Computed values

amorphous 1:3:6 indium-gallium-zinc oxide, O atom (bonded to 4 Zn; 3.12 Å from the defect) at an O vacancy (charge 0; the missing O was bonded to 1 Ga and 3 Zn; nearest metals Zn at 1.4 Å, Zn at 1.6 Å, Zn at 2.0 Å, Ga at 2.5 Å and Zn at 2.9 Å) by r2SCAN (remark: not checked against measurements; a learned potential made the glass; with the core hole its sign may differ) → initial-state contribution to the O 1s binding energy shift from the average over O atoms in the defect-free film -0.24 eV, O 1s binding energy shift without final-state effects, relative to the same atom in the absence of the defect 0.01 eV
polar orthorhombic (Pca21) Hf0.5Zr0.5O2 with Al on 12.5% of the cation sites, Ge on 6.25% of the cation sites and compensating vacancies on 3.12% of the O sites, stress-free, one quasi-random Hf13Zr13Al4Ge2O62 cell, lowest unconstrained path found for polarization reversal in 32 formula units by r²SCAN+rVV10 (remark: not checked against measurements; the polar phase is strongly distorted; the path passes a structure below both polar states) → polarization reversal barrier 7.5 meV per formula unit
Si(110) with H termination away from the reaction site, reaction SiH2Cl2(g) → SiHCl2* + H* (dissociative adsorption) at two bonded surface atoms (bare Ge and bare Ge), A = 1.25 nm² per surface cell by transition-state theory on r²SCAN+rVV10 (remark: this method missed its lab check on barriers) → log10 r (r in s⁻¹ per free site), from the gas phase at 1 Torr and 400 °C -1.1, log10 r (r in s⁻¹ per free site), from the gas phase at 1 Torr and 600 °C -0.6, log10 r (r in s⁻¹ per free site), from the gas phase at 1 Torr and 800 °C -0.2, log10 r (r in s⁻¹ per free site), from the gas phase at 1 Torr and 1000 °C 0.1, log10(k/s⁻¹) from the adsorbed state at 400 °C 7.1, log10(k/s⁻¹) from the adsorbed state at 600 °C 8.1
α-cristobalite SiO2(101) surface with 4.9 single silanol groups per nm², N atom (in C6H17HfN2O2; bonded to 2 C and Hf; one of 2 alike) of the adsorbed product of the step O-Hf(NEtMe)3* + H2O2 → O-Hf(NEtMe)2(OOH)* + HNEtMe (earlier: Hf(NEtMe)4 binds at O-H and loses NEtMe as HNEtMe), surface coverage 0.61 nm⁻² by PBEsol ΔSCF on r²SCAN+rVV10 geometries (remark: its lab check passed, but had no case like this; the product may have lower forms) → N 1s core-electron binding energy (CEBE) from the adsorbate-free substrate's vacuum level on a scale anchored to one measured line 403.02 eV
a-Si3N4 surface bearing 4.3 NH2 groups and 4.3 NH groups per nm², reaction N-H* + Ru(EtCp)2 → N-Ru(EtCp)* + EtCpH (Ru(EtCp)2 = bis(ethylcyclopentadienyl)ruthenium) at a full inhibitor layer of methanesulfonic acid (bound by MeSO3H + NH2* → CH3SO3* + NH3; 3.4 per nm²), 1.16 nm² periodic slab, gas held at 10 Pa by transition-state theory on rev-vdW-DF2//r²SCAN+rVV10 (remark: not checked against measurements; a higher saddle may lie on the way; its edge-sharing tetrahedra may be unusually reactive; one patch of a glass that a learned potential made; the slab has a lower form; with estimated vibrations) → common logarithm of the net per-site reaction rate in s⁻¹ at 150 °C, competition from other reactions ignored -46.0, common logarithm of the net per-site reaction rate in s⁻¹ at 250 °C, competition from other reactions ignored -37.5, common logarithm of the net per-site reaction rate in s⁻¹ at 350 °C, competition from other reactions ignored -31.7
Si (elemental silicon), nitrogen substitutional complexed with a tellurium substitutional, defect charge of +1 by r2SCAN (remark: such values missed their lab check; one k-point can split like atoms by about 0.3 eV; the frozen core may make Si's shifts 10 to 20% too large) → mean initial-state Si 2p binding energy shift of 3 atoms at 2.5 Å from the defect centre, relative to the pristine crystal 1.10 eV, mean initial-state Si 2p binding energy shift of 3 atoms at 3.5 Å from the defect centre, relative to the pristine crystal 0.81 eV, mean initial-state Si 2p binding energy shift of 6 atoms at 3.8 Å from the defect centre, relative to the pristine crystal 0.40 eV, mean initial-state Si 2p binding energy shift of 3 atoms at 4.6 Å from the defect centre, relative to the pristine crystal 0.07 eV
gaseous SF4Cl, name: chlorotetrafluorosulfur by ωB97X-D3(BJ) → ZPE correction 0.374 eV, lowest harmonic vibrational frequency 175 cm^-1, largest harmonic wavenumber 888 cm^-1
hexagonal tantalum disilicide by rev-vdW-DF2 → ΔfH at T = 298 K within the harmonic approximation -0.442 eV atom⁻¹
non-crystalline HfO2 with 6.7 surface OH groups per square nanometer, pivalic acid adsorbed, 1.19 nm² periodic slab, gas held at 10 Pa by transition-state theory on r²SCAN+rVV10 (remark: not checked against measurements; one patch of a glass that a learned potential made) → log₁₀ of the equilibrium fractional surface coverage of the undissociated molecule at 250 °C, reactions excluded -0.1
AlN(10-10) fully covered with Al-OH and N-H groups (one OH per top Al, one H per top N), Hf atom (bonded to 4 Cl, and to 2 O of the surface) of intact adsorbed HfCl4, surface coverage 1.08 nm⁻² by r²SCAN ΔSCF on r²SCAN+rVV10 geometries (remark: not checked against measurements; the surface is metastable, as it has a lower form; less sure for a transition metal in a compound) → Hf 4f7/2 CLS relative to Hf coordinated to 4 Cl in an isolated HfCl4 molecule -2.32 eV, initial-state part of BE(Hf 4f7/2) − BE(4f7/2 of Hf bonded to 4 Cl in HfCl4 gas) -1.30 eV, Hf 4f7/2 core-level shift minus its initial-state part, relative to Hf bonded to 4 Cl in gas-phase HfCl4 -1.02 eV
clean (110) surface of tungsten, surface W atom (bonded to 10 W, and to O, C and W of the adsorbate; 0.2 Å above the adsorbate-free surface's top heavy atom) beside the adsorbed product of the step W(CO)6 → W(CO)5* + CO*, surface coverage 0.88 nm⁻² by r²SCAN ΔSCF on r²SCAN+rVV10 geometries (remark: its lab check passed, but had no case like this; the product may have lower forms) → W 4f7/2 XPS peak position on a Fermi-referenced binding-energy scale calibrated with one measured line 31.42 eV, XPS chemical shift of W 4f7/2 from the substrate component 0.03 eV, W 4f7/2 core-level shift excluding final-state screening, relative to the same line of the substrate 0.16 eV, final-state (screening) contribution to the W 4f7/2 binding energy shift from the substrate line -0.13 eV
In2O3 (amorphous), O atom (neighbours In at 2.04 Å (which has 5 O), In at 2.12 Å (6 O), In at 2.13 Å (5 O); 2.6 Å from the defect) at an O vacancy (charge +2; the missing O was bonded to 4 In; nearest metals In at 2.3 Å, In at 2.5 Å, In at 2.5 Å, In at 2.6 Å and In at 3.1 Å) by LAK with a full core hole on r²SCAN geometries (remark: such values missed their lab check; a learned potential made the glass) → oxygen K-edge absorption threshold shift ΔE relative to the same atom in the absence of the defect -0.40 eV, ΔE_centroid (O K-edge XAS, relative to the same atom without the defect) -0.21 eV